Crystal	Space group	Method	Magnetic moment per atom [Bohr magnetons per atom]
Ta₂NbS₆	P6₃/mcm	DFT (PBE)	0.00
LiBi₂GaO₄F₂	P2/c	hybrid DFT (HSE06)	0.00
LiSrBi	Pnma	DFT (PBE)	0.00
Gd₂Be₂O₅	C2/c	DFT (r2SCAN)	0.00
CsRbO	P2₁/m	r2SCAN+rVV10	0.00
monazite-type CaSO₄	-	DFT (r2SCAN)	0.00
Ti₂CN	Fd3̄m	DFT (PBE)	0.00
Hf2AlN MAX phase	P63/mmc	DFT (r2SCAN)	0.00
Cs3(SO4)F	P-43m	hybrid DFT (HSE06)	0.00
Cd₃P₂	P4₂/nmc	r2SCAN+rVV10	0.00
CeRh2Ga2	P4/nmm	DFT (PBE)	0.16
LaBi	Pm-3m	DFT (PBE)	0.00
PbMg(CO3)2	R-3	r2SCAN+rVV10	0.00
RaCa₂Bi₂	P3̄m1	r2SCAN+rVV10	0.00
NbS₂	P6̄m2	r2SCAN+rVV10	0.27
Rh₃Te₈	R3̄	r2SCAN+rVV10	0.00
CaMnBi2	P4/nmm	r2SCAN+rVV10	0.00
ScZr₂Si₃	P2₁/m	DFT (PBE)	0.00
Tl₃MnBr₅	C2/c	r2SCAN+rVV10	0.00
MnFeSi	P-62m	DFT (r2SCAN)	1.66
W₈AlGe	Cmmm	DFT (PBE)	0.00
BaTiO₃	P4₁	DFT (r2SCAN)	0.00
NbPdP₈	C2	DFT (r2SCAN)	0.00
RbNi₃AlO₈	R3m	r2SCAN+rVV10	0.00